Simulation summary

At the optB88-vdW on rev-vdW-DF2 geometries level, an ordered monolayer of the amine C12H27N (R-NH2 → RNH2*, R = dodecyl) on clean Rh(111) (2-molecule cell, 4.6 molecules/nm²) (remark: this kind of calculation missed its lab check; such changes were mostly too negative; noisy by about 0.05 eV) shows a ΔΦ of -3.14 eV.
At the LAK on r²SCAN geometries level, InSb (F-43m) with Si replacing 1.56% of the In atoms (2.3×10²⁰ cm⁻³) (periodic doping, neutral charge state, lattice vectors held at pristine r2SCAN+rVV10 values, SOC off) (remark: the same calculation in HSE06 missed its lab check) shows a calculated ΔE_g (undoped host, same electron density, jellium background) of -0.003 eV.
At the GGA-PBEsol level, polar orthorhombic (Pca21) Hf0.5Zr0.5O2 with Mg on 3.12% of the cation sites, compensating vacancies on 1.56% of the O sites and uncompensated vacancies on 1.56% of the O sites (stress-free, one quasi-random Zr16Hf15MgO62 cell, uniform polarization reversal with the polar and spacer layers swapping roles) (remark: not checked against measurements) shows an energy barrier for polarization reversal of 52.7 meV per formula unit, an energy of the switched state referenced to the as-built state, dopants staying on the same sites of 22.4 meV per formula unit and a half the switched polarization along c of 50.0 μC/cm2.
At the r²SCAN level, a Zn atom (bonded to 4 O; 2.74 Å from the defect) at interstitial H (charge -1; as H on metal; nearest metals In at 1.9 Å, In at 2.1 Å, Zn at 2.7 Å, Zn at 2.9 Å and In at 3.1 Å) in amorphous oxide with a metal composition of In:Ga:Zn = 5:1:6 (remark: such values missed their lab check; a learned potential made the glass; usually not the lowest form at this charge) shows a ⁶⁷Zn C_Q of 16.2 MHz and an asymmetry parameter η of the electric field gradient tensor of 0.41.
At the HSE06 (relaxed in HSE06) level, interstitial H in amorphous In-Hf oxide (In:Hf = 5:1) (remark: a learned potential made the glass; not checked against measurements; the RPA puts such levels lower in energy) shows a standard deviation σ over samples of the transition energy level ε(+1/-1), based on the energetically preferred site of each charge state, with q = -1 limited to hydride geometries of 0.12 eV.
At the rev-vdW-DF2 level, AlH2(Me-amd) adsorbed on Al/Cu-terminated η2-CuAl(001) (axes b < c < a) (Me-amd: N,N'-dimethylacetamidinate) (remark: this method missed its lab check on binding energies) shows a G_ads (harmonic), 10 Pa, 200 °C of -0.70 eV, a G_ads (harmonic), 10 Pa, 300 °C of -0.36 eV and a G_ads (harmonic), 10 Pa, 400 °C of -0.01 eV.
According to HISS, N-on-O substitutional defect near the amorphous Al2O3/amorphous InGaZn4O7 heterointerface (0.8 Å from interface 1 in a-Al2O3, coordinated by 2 Al and 1 Zn) (remark: one site in one model; the same calculation in HSE06 missed its lab check) has an effective correlation energy U for defect charge q = 0 of 2.21 eV.
At the r²SCAN molecular dynamics level, the recoil ejection of W from the surface of initially bare W(110), then modified (added H: 21.2 per nm²) (kick along the outward normal to the W atom, which has 10 W-W and 4 W-H bonds to the surface and lies 1.21 Å below the highest atom, 0.85 nm² cell at 0 K, one trajectory after a recoil of 10.82 eV, the departing fragment being the kicked atoms with any ligands that hung on them, less any that have broken away) shows a rise of the departing fragment at 216.29 fs of 3.50 Å, a rise of the departing fragment at 308.64 fs of 4.01 Å, a rise of the departing fragment at 387.36 fs of 4.51 Å and a rise of the departing fragment at 468.47 fs of 5.01 Å.